Computed values

When tetragonal Bi2PbSn [I-42d, tetragonal] is calculated with r2SCAN, the density is 7.069 g cm⁻³, the mean NN distance is 3.010 Å, the lattice constant a is 7.250 Å, the c is 13.30 Å and the mean Pb-site bond distance (CN = 4) is 3.154 Å.
We ran PET-OMat-S (machine-learned potential) on trigonal BaO8V2Zr [P-3m1, trigonal] and found that its bulk elastic modulus is 63 GPa.
When rhombohedral Al2As7Ga3In2 [R3m, rhombohedral] (constrained to the In2Ga3Al2P7 lattice) is calculated with PBEsol, the calculated minimum direct energy gap is 0.583 eV.
We ran LDA on PbSn2S3 [P-3m1] and found that its ΔH_f is -0.55 eV/atom.
We ran r2SCAN on tetragonal Cs3FO4 [I4/mmm, tetragonal] (4 GPa) and found that its volume change is -12.48 %.
We ran r2SCAN on tetragonal Nb2Ta5 [I4/mmm, tetragonal] (-3% isotropic strain within the (001) plane) and found that its lattice constant a is 3.204 Å, its c is 24.03 Å, its density is 14.68 g cm⁻³, its mean NN distance is 2.837 Å, its minimum first-shell coordination distance d_min of Ta is 2.839 Å and its maximum distance from Ta to its first-shell neighbors is 2.852 Å.
We ran r2SCAN on Zr8Cr [I4/mmm] and found that its V/N is 21.8 A^3/atom.
When BiTlF6 [R-3] is calculated with r2SCAN, the bulk elastic modulus is 17 GPa.